| Formula | Space group | System | Method | Remark | Result |
|---|---|---|---|---|---|
| hexagonal Ru | P63/mmc, #194 | close-packed step edges (alternating A/B) on the (0001) face, vicinal (01-16) (terrace width 7.0 Å), single-layer steps of two alternating kinds, no reconstruction, Ru site with CN 10 (cutoff 3.15 Å) | GGA-PBEsol | - | outward displacement from the bulk site (normal to the vicinal surface) 0.00 Å; mean change in its bond lengths from the bulk 0.0 %; centre of its occupied d states (relative to the Fermi level) -2.83 eV |
| alpha-Al2O3 | R-3c, #167 | complex of a C substitutional on O and an Y substitutional on Al, ground-state structure at each charge state q | HSE | the supercell may bias an open shell's anisotropy; not checked against measurements | change in formation energy at a hydrostatic volume change of -1.5% (charge -1, Fermi level at the valence band top) 490 meV; change in formation energy at a hydrostatic volume change of +1.5% (charge -1, Fermi level at the valence band top) -481 meV; change in formation energy at -2% biaxial strain in the (001) plane (charge -1, Fermi level at the valence band top) 1145 meV; change in formation energy at +2% biaxial strain in the (001) plane (charge -1, Fermi level at the valence band top) -1317 meV; change in formation energy at -1% strain under uniaxial stress along [100] in the most favourable orientation (charge -1, Fermi level at the valence band top) 182 meV; change in formation energy at +1% strain under uniaxial stress along [100] in the most favourable orientation (charge -1, Fermi level at the valence band top) -250 meV |
| fcc Cu Σ5(310)[001] STGB (Ag on a host site at the boundary) | - | boundary area 0.20 nm² per silver atom, laterally clamped tension normal to the boundary at 0 K, bicrystal with 40 sites, least width 3.6 Å, boundary spacing 12 Å, clean bicrystal length as gauge length, tension counted positive | r²SCAN | - | normal stress (at 16.5% strain) 16.4 GPa; normal stress (at 17.25% strain) 16.4 GPa |
| amorphous Ga-Zn-O with Ga:Zn = 5:1 | - | O atom (bonded to 3 Ga; to 4 Ga without the defect; 3.52 Å from the defect) at interstitial H (charge +1; as a hydroxyl; nearest metals Ga at 2.3 Å, Ga at 2.4 Å, Ga at 2.6 Å, Zn at 2.6 Å and Ga at 3.1 Å) | HSE06 on r2SCAN geometries | such values missed their lab check; a learned potential made the glass; the sign means little, as η is near 1 | quadrupole coupling C_Q of ¹⁷O 4.36 MHz |